Computed values

Within r²SCAN on HSE06 geometries, a pair made of a substitutional lanthanum impurity at the zirconium site and a substitutional nitrogen impurity at the oxygen site (La_Zr–N_O) in baddeleyite (zirconium oxide) (charge +3, spin 1/2, on the O site with 3 Zr at a mean 2.09 Å, about C1 symmetry, nucleus: Zr with 7 O at 2.04 to 2.44 Å, 3.41 Å from the atom with the most spin) (remark: the isotropic part is numerically unsure by about 3 MHz; the isotropic part lacks core polarization; in a test radical the isotropic part was over 25% off the all-electron value) is found to have an isotropic component of the ⁹¹Zr hyperfine tensor of -7.30 MHz.